Simulation summary

HSE06 on r²SCAN geometries run on amorphous InGaZnO_x (In/Ga/Zn molar ratio 2/1/1), Ga atom (bonded to 4 O; to 5 O without the defect; 2.88 Å from the defect) at interstitial H (charge +1; as a hydroxyl; nearest metals Zn at 2.5 Å, In at 2.6 Å, Zn at 2.7 Å, Ga at 2.9 Å and Zn at 2.9 Å) (remark: such values missed their lab check; a learned potential made the glass; includes a lasting rearrangement of the glass) finished: gallium-71 quadrupolar coupling C_Q = -31.6 MHz
r²SCAN with semicore states run on amorphous Ga₂O₃, Ga atom (bonded to 5 O at 1.87 to 2.09 Å) (the lower in coupling of 2 such), no defects, quench #6 (remark: such values missed their lab check; a learned potential made the glass) finished: gallium-71 quadrupolar coupling C_Q = -29.4 MHz
r2SCAN run on amorphous oxide of Ga and Zn in the atomic ratio 2:1, Ga atom (bonded to 4 O; 2.56 Å from the defect) at interstitial H (charge +1; as a hydroxyl; nearest metals Ga at 2.5 Å, Ga at 2.6 Å, Ga at 2.7 Å, Zn at 2.9 Å and Ga at 2.9 Å) (remark: such values missed their lab check; a learned potential made the glass; includes a lasting rearrangement of the glass) finished: gallium-71 quadrupolar coupling C_Q = 19.0 MHz, ηQ = 0.48
r2SCAN run on amorphous InGaZnO_x (In/Ga/Zn molar ratio 1/1/4), Ga atom (bonded to 4 O; 3.56 Å from the defect) at an O vacancy holding one H (charge +1; as H on metal; the missing O was bonded to 1 In and 3 Zn; nearest metals Zn at 1.8 Å, Zn at 1.8 Å, Zn at 2.0 Å, In at 2.4 Å and Ga at 3.6 Å) (remark: such values missed their lab check; a learned potential made the glass; the sign means little, as η is near 1) finished: gallium-71 quadrupolar coupling C_Q = 10.0 MHz, ηQ = 0.92
LAK on r²SCAN geometries run on amorphous InGaZnO_x (In/Ga/Zn molar ratio 1/3/2), Ga atom (bonded to 4 O; 3.57 Å from the defect) at interstitial H (charge +1; as a hydroxyl; nearest metals Ga at 2.4 Å, Zn at 2.6 Å, In at 3.0 Å, Ga at 3.1 Å and Zn at 3.3 Å) (remark: such values missed their lab check; a learned potential made the glass) finished: gallium-71 quadrupolar coupling C_Q = -20.6 MHz
HSE06 on r²SCAN geometries run on amorphous In-Ga oxide (In:Ga = 1:2), Ga atom (bonded to 4 O; 2.93 Å from the defect) at interstitial H (charge -1; as a hydroxyl; nearest metals Ga at 2.5 Å, In at 2.6 Å, Ga at 2.8 Å, In at 2.9 Å and Ga at 2.9 Å) (remark: such values missed their lab check; a learned potential made the glass; metals trap two of the electrons, and in HSE06 such forms are almost never as stable as charge +1; includes a lasting rearrangement of the glass) finished: gallium-71 quadrupolar coupling C_Q = 6.2 MHz
HSE06 on r²SCAN geometries run on amorphous In-Ga oxide (In:Ga = 1:5), Ga atom (bonded to 4 O; 2.56 Å from the defect) at interstitial H (charge +1; as a hydroxyl; nearest metals Ga at 2.3 Å, Ga at 2.5 Å, In at 2.5 Å, Ga at 2.6 Å and Ga at 3.0 Å) (remark: such values missed their lab check; a learned potential made the glass) finished: gallium-71 quadrupolar coupling C_Q = -19.1 MHz
r²SCAN with semicore states run on amorphous InGaZnO_x (In/Ga/Zn molar ratio 4/1/1), Ga atom (bonded to 4 O at 1.80 to 1.96 Å), no defects, quench #6 (remark: such values missed their lab check; a learned potential made the glass) finished: gallium-71 quadrupolar coupling C_Q = 29.5 MHz
r2SCAN run on amorphous InGaZnO_x (In/Ga/Zn molar ratio 1/1/2), Ga atom (bonded to 4 O; 3.55 Å from the defect) at an O vacancy (charge +2; the missing O was bonded to 1 In and 2 Zn; nearest metals Zn at 2.0 Å, Zn at 2.4 Å, In at 2.7 Å, Ga at 3.1 Å and Ga at 3.5 Å) (remark: such values missed their lab check; a learned potential made the glass) finished: gallium-71 quadrupolar coupling C_Q = -8.3 MHz, ηQ = 0.68
r²SCAN with semicore states run on amorphous InGaZnO_x (In/Ga/Zn molar ratio 1/4/1), Ga atom (bonded to 5 O at 1.85 to 2.06 Å), no defects, quench #8 (remark: such values missed their lab check; a learned potential made the glass) finished: gallium-71 quadrupolar coupling C_Q = -22.2 MHz
r2SCAN run on amorphous oxide of Ga and Zn in the atomic ratio 5:1, Ga atom (bonded to 5 O; 3.48 Å from the defect) at an O vacancy with one H 2.1 Å away (charge -1; as H on metal; the missing O was bonded to 3 Ga; the metals nearest to the vacant site are Ga at 1.5 Å, Ga at 1.7 Å, Ga at 2.5 Å, Ga at 3.5 Å and Zn at 3.5 Å) (remark: such values missed their lab check; a learned potential made the glass; metals trap two of the electrons) finished: gallium-71 quadrupolar coupling C_Q = 15.5 MHz, ηQ = 0.46
r²SCAN with semicore states run on amorphous oxide of In and Ga in the atomic ratio 2:1, Ga atom (bonded to 5 O at 1.87 to 2.12 Å), no defects, quench #6 (remark: such values missed their lab check; a learned potential made the glass) finished: gallium-71 quadrupolar coupling C_Q = 27.3 MHz
HSE06 on r²SCAN geometries run on amorphous InGaZnO_x (In/Ga/Zn molar ratio 1/2/1), Ga atom (bonded to 5 O; 3.83 Å from the defect) at an O vacancy (charge +2; the missing O was bonded to 2 In, 1 Ga and 1 Zn; nearest metals Ga at 2.1 Å, In at 2.3 Å, Zn at 2.6 Å, In at 3.1 Å and Zn at 3.3 Å) (remark: such values missed their lab check; a learned potential made the glass) finished: gallium-71 quadrupolar coupling C_Q = 11.6 MHz
LAK on r²SCAN geometries run on amorphous In-Ga-Zn oxide (In:Ga:Zn = 2:3:1), Ga atom (bonded to 4 O at 1.84 to 1.87 Å), defect-free, quenched sample 3 (remark: such values missed their lab check; a learned potential made the glass) finished: gallium-71 quadrupolar coupling C_Q = -13.4 MHz
HSE06 on r²SCAN geometries run on amorphous phase of InGaZnO₄ (3 K/ps quench), Ga atom (bonded to 4 O; 3.31 Å from the defect) at an O vacancy (charge +2; the missing O was bonded to 2 In and 1 Ga; nearest metals In at 2.0 Å, Ga at 2.1 Å, Ga at 2.5 Å, In at 2.7 Å and Ga at 3.3 Å) (remark: such values missed their lab check; a learned potential made the glass) finished: gallium-71 quadrupolar coupling C_Q = 12.4 MHz
HSE06 on r²SCAN geometries run on amorphous InGaZnO_x (In/Ga/Zn molar ratio 3/2/1), Ga atom (bonded to 4 O; 3.98 Å from the defect) at an O vacancy holding one H (charge +1; as H on metal; the missing O was bonded to 1 In, 2 Ga and 1 Zn; nearest metals Ga at 1.9 Å, In at 2.4 Å, Zn at 2.5 Å, Ga at 2.6 Å and Ga at 3.5 Å) (remark: such values missed their lab check; a learned potential made the glass) finished: gallium-71 quadrupolar coupling C_Q = 13.7 MHz